Calculated properties

With r²SCAN, we obtain for Ag8AuZn2 in C2/m a mean Bader basin volume (Ag) of 17.1 Å³, a mean Bader basin volume (Au) of 20.3 Å³ and a mean Bader basin volume (Zn) of 13.4 Å³.
With r²SCAN, we obtain for ScZr2NiCu2Al3 in Amm2 a nearest neighbours (Cu–Al) of 2.51 Å, a nearest neighbours (Ni–Al) of 2.53 Å, a nearest neighbours (Sc–Ni) of 2.67 Å and a nearest neighbours (Zr–Ni) of 2.67 Å.